Computed values

We ran r2SCAN+rVV10 on Cu$_{2}$ScTe$_{3}$ in P2$_{1}$/m and found that its average atomic basin volume of copper from Bader analysis is 14.6 Å^3, its average atomic basin volume of scandium from Bader analysis is 11.4 Å^3 and its average atomic basin volume of tellurium from Bader analysis is 37.2 Å^3.
When Pd$_{7}$AuSb$_{2}$ in I4/mmm is calculated with r²SCAN, the average atomic basin volume of palladium from Bader analysis is 17.5 Å^3, the average atomic basin volume of gold from Bader analysis is 17.9 Å^3 and the average atomic basin volume of antimony from Bader analysis is 18.6 Å^3.
We ran r²SCAN on CaTeO$_{4}$ in Pbcn and found that its average atomic basin volume of calcium from Bader analysis is 12.3 Å^3, its average atomic basin volume of tellurium from Bader analysis is 8.8 Å^3 and its average atomic basin volume of oxygen from Bader analysis is 15.5 Å^3.
When Ca$_{2}$YCu$_{9}$ in P6$_{3}$/mmc is calculated with r²SCAN, the average atomic basin volume of calcium from Bader analysis is 13.3 Å^3, the average atomic basin volume of yttrium from Bader analysis is 15.7 Å^3 and the average atomic basin volume of copper from Bader analysis is 16.2 Å^3.
We ran r²SCAN on ZnP in Pbca and found that its average atomic basin volume of zinc from Bader analysis is 13.5 Å^3 and its average atomic basin volume of phosphorus from Bader analysis is 20.8 Å^3.
When Na2Bi(AsO4)(CO3) in P21/m is calculated with r²SCAN, the average atomic basin volume of sodium from Bader analysis is 9.2 Å^3, the average atomic basin volume of bismuth from Bader analysis is 19.3 Å^3, the average atomic basin volume of carbon from Bader analysis is 3.5 Å^3, the average atomic basin volume of arsenic from Bader analysis is 8.0 Å^3 and the average atomic basin volume of oxygen from Bader analysis is 17.2 Å^3.
When LaPd$_{2}$Cu in Pnma is calculated with r²SCAN, the average atomic basin volume of lanthanum from Bader analysis is 20.6 Å^3, the average atomic basin volume of palladium from Bader analysis is 20.4 Å^3 and the average atomic basin volume of copper from Bader analysis is 13.4 Å^3.
When K2In2As3 in P21/c is calculated with r2SCAN+rVV10, the average atomic basin volume of potassium from Bader analysis is 22.8 Å^3, the average atomic basin volume of indium from Bader analysis is 22.8 Å^3 and the average atomic basin volume of arsenic from Bader analysis is 37.0 Å^3.
When MnIr$_{4}$Ga$_{3}$ in Pmmm is calculated with r²SCAN, the average atomic basin volume of manganese from Bader analysis is 9.3 Å^3, the average atomic basin volume of iridium from Bader analysis is 18.1 Å^3 and the average atomic basin volume of gallium from Bader analysis is 9.7 Å^3.
When trirutile LiFe$_{2}$F$_{6}$ in P4$_{2}$nm is calculated with r2SCAN+U, the average atomic basin volume of lithium from Bader analysis is 3.0 Å^3, the average atomic basin volume of iron from Bader analysis is 8.4 Å^3 and the average atomic basin volume of fluorine from Bader analysis is 13.5 Å^3.
When LaCu$_{3}$Pd$_{4}$O$_{12}$ in Im$\bar{3}$ is calculated with r2SCAN+U, the average atomic basin volume of lanthanum from Bader analysis is 15.9 Å^3, the average atomic basin volume of copper from Bader analysis is 9.9 Å^3, the average atomic basin volume of palladium from Bader analysis is 11.0 Å^3 and the average atomic basin volume of oxygen from Bader analysis is 10.4 Å^3.
We ran r2SCAN+rVV10 on PdSe$_{2}$Br$_{6}$ in P$\bar{1}$ and found that its average atomic basin volume of palladium from Bader analysis is 19.4 Å^3, its average atomic basin volume of selenium from Bader analysis is 22.0 Å^3 and its average atomic basin volume of bromine from Bader analysis is 34.5 Å^3.
When SrFeNiP$_{2}$ in I$\bar{4}$m2 is calculated with r²SCAN, the average atomic basin volume of strontium from Bader analysis is 18.3 Å^3, the average atomic basin volume of iron from Bader analysis is 11.6 Å^3, the average atomic basin volume of nickel from Bader analysis is 12.4 Å^3 and the average atomic basin volume of phosphorus from Bader analysis is 21.8 Å^3.
When (H$_{3}$O)Br·3H$_{2}$O in P2$_{1}$ is calculated with r2SCAN+rVV10, the average atomic basin volume of oxygen from Bader analysis is 18.2 Å^3, the average atomic basin volume of hydrogen from Bader analysis is 1.8 Å^3 and the average atomic basin volume of bromine from Bader analysis is 39.2 Å^3.
We ran r2SCAN+rVV10 on Rb$_{2}$Ag$_{2}$BaCl$_{6}$ in C2/m and found that its average atomic basin volume of rubidium from Bader analysis is 30.1 Å^3, its average atomic basin volume of silver from Bader analysis is 23.9 Å^3, its average atomic basin volume of barium from Bader analysis is 27.6 Å^3 and its average atomic basin volume of chlorine from Bader analysis is 35.4 Å^3.
We ran r²SCAN on ZrTiO$_{4}$ in P2$_{1}$/c and found that its average atomic basin volume of zirconium from Bader analysis is 10.0 Å^3, its average atomic basin volume of titanium from Bader analysis is 6.9 Å^3 and its average atomic basin volume of oxygen from Bader analysis is 13.1 Å^3.
We ran r²SCAN on YZr2Co3 in P4/mmm and found that its average atomic basin volume of yttrium from Bader analysis is 15.6 Å^3, its average atomic basin volume of zirconium from Bader analysis is 14.4 Å^3 and its average atomic basin volume of cobalt from Bader analysis is 20.0 Å^3.
We ran r²SCAN on Fe2Pd3Au3 in Pmmm and found that its average atomic basin volume of iron from Bader analysis is 11.0 Å^3, its average atomic basin volume of palladium from Bader analysis is 15.7 Å^3 and its average atomic basin volume of gold from Bader analysis is 18.0 Å^3.
When PtSc$_{7}$Br$_{12}$ in R$\bar{3}$ is calculated with r2SCAN+rVV10, the average atomic basin volume of platinum from Bader analysis is 34.3 Å^3, the average atomic basin volume of scandium from Bader analysis is 11.4 Å^3 and the average atomic basin volume of bromine from Bader analysis is 34.7 Å^3.
When C$_{4}$H$_{7}$N$_{3}$O$_{5}$S in Cc is calculated with r2SCAN+rVV10, the average atomic basin volume of carbon from Bader analysis is 8.0 Å^3, the average atomic basin volume of hydrogen from Bader analysis is 3.1 Å^3, the average atomic basin volume of oxygen from Bader analysis is 16.7 Å^3, the average atomic basin volume of nitrogen from Bader analysis is 14.5 Å^3 and the average atomic basin volume of sulfur from Bader analysis is 3.6 Å^3.
When Zn2PCl in I-42d is calculated with r²SCAN, the average atomic basin volume of zinc from Bader analysis is 15.7 Å^3, the average atomic basin volume of phosphorus from Bader analysis is 27.6 Å^3 and the average atomic basin volume of chlorine from Bader analysis is 28.5 Å^3.
When Au$_{8}$GeSb$_{2}$ in C2/m is calculated with r²SCAN, the average atomic basin volume of gold from Bader analysis is 20.5 Å^3, the average atomic basin volume of germanium from Bader analysis is 13.8 Å^3 and the average atomic basin volume of antimony from Bader analysis is 21.8 Å^3.
We ran r²SCAN on Zr$_{2}$Co$_{2}$Zn in Immm and found that its average atomic basin volume of zirconium from Bader analysis is 14.8 Å^3, its average atomic basin volume of cobalt from Bader analysis is 17.0 Å^3 and its average atomic basin volume of zinc from Bader analysis is 15.6 Å^3.
When Na4AuTl in Fmmm is calculated with r²SCAN, the average atomic basin volume of sodium from Bader analysis is 12.1 Å^3, the average atomic basin volume of gold from Bader analysis is 41.1 Å^3 and the average atomic basin volume of thallium from Bader analysis is 68.0 Å^3.